First-principles data

crystal	symmetry	system	theory	result
InGaSiSe2	P3m1	-	hybrid DFT (HSE06)	calculated minimum vertical gap between the valence and conduction bands 1.36 eV
BaCaSn2Te2O12	No. 149	-	DFT (r2SCAN)	phonon thermal conductivity κph in the direction where it is highest, from the Boltzmann equation with r2SCAN at 300 K 6.69 W m-1 K-1
SnS2	I-42d	-	HSE06+D3	total magnetic moment per atom 0.0 μB/atom
Mg8Ti4C2O9N	No. 164	-	DFT (r2SCAN)	ωp,mid/ωp,max (principal values) 1; solar-weighted absorptance of a planar surface 63 %; daylight transmittance at a film thickness of 200 nm 11 %; Q_LSP (−ε′/ε″) at 555 nm 0.00; reflectivity R(λ = 555 nm) 7 %; absolute reflectance anisotropy between polarizations at 555 nm 5 points
Al3AsSe2S	No. 8	temperature: 300	Boltzmann equation in PET-MAD, on a structure that the potential relaxed and DFT didn't	average phonon thermal conductivity at 300 K from Boltzmann transport with an ML potential 14.59 W m-1 K-1; highest principal lattice thermal conductivity at 300 K from the Peierls–Boltzmann equation with a machine-learned force field 20.11 W m-1 K-1; Boltzmann-transport lattice thermal conductivity κl along the poorest-conducting direction at 300 K from a machine-learned force field 9.31 W m-1 K-1; MLIP-based Boltzmann-transport lattice thermal conductivity anisotropy (highest/lowest direction) at 300 K 2.16; average isotopically pure lattice thermal conductivity at 300 K (BTE, machine-learning potential) 15.19 W m-1 K-1; mean relative phonon linewidth at 300 K (BTE, machine-learning potential) 0.65 %
ZnThN2	No. 166	temperature: 300	Boltzmann equation in the hybrid HSE06	mean phonon thermal conductivity at 300 K from Boltzmann transport with the HSE06 hybrid functional 21.63 W m-1 K-1; LTC in the most thermally resistive direction at 300 K from the phonon Boltzmann equation at the HSE06 level 20.95 W m-1 K-1; κL,max/κL,min at 300 K (HSE06, BTE) 1.10; mean frequency-normalised phonon linewidth at 300 K from HSE06 Boltzmann transport 1.68 %; κC/(κP + κC) at 300 K (phonon BTE, HSE06) 0.55 %
Zr2Nb7Pb	R-3m	-	linear response in r2SCAN	electron-phonon coupling strength 1.17
K6Cd3V4S16	No. 220	temperature: 300	Boltzmann equation in r2SCAN	r2SCAN BTE lattice thermal conductivity at 300 K, averaged over x, y and z 0.48 W m-1 K-1; lattice thermal conductivity along the least conductive direction at 300 K (BTE, r2SCAN) 0.48 W m-1 K-1; lattice thermal conductivity anisotropy ratio κ_max/κ_min at 300 K (BTE, r2SCAN) 1.00; mean relative phonon linewidth at 300 K (r2SCAN) 6.8 %; r2SCAN coherence fraction κC/(κP + κC) at 300 K 47 %
(BF3)(CF4)2(SeF4)	No. 1	-	r2SCAN+D4	elastic shear modulus 3 GPa; elastic modulus 8 GPa
BaBe4As3	No. 123	-	DFT-PBEsol	elastic shear modulus 28 GPa; elastic modulus 75 GPa
Pb2Bi2Ti4O13	No. 44	-	hybrid DFT (HSE06)	high-frequency dielectric constant ε∞ 6.30; frequency of the lowest Γ-point optical mode -31 1/cm; highest optical phonon frequency for q → 0 including the nonanalytic term 857 1/cm
MgSi2As2Br2	No. 166	-	hybrid DFT (HSE06)	calculated minimum vertical gap between the valence and conduction bands 2.77 eV